Computed values

PBEsol on HSE06 geometries gives the Y_{Zr}–Nb_{Zr} pair in monoclinic zirconia (space group P2_1/c) (charge +1, spin 1/2, about C1 symmetry, nucleus: Zr with 7 O at 2.07 to 2.19 Å, 2.19 Å from the atom with the most spin) (remark: the isotropic part is numerically unsure by about 3 MHz; the isotropic part lacks core polarization) an isotropic ⁹¹Zr hyperfine coupling a of 6.54 MHz.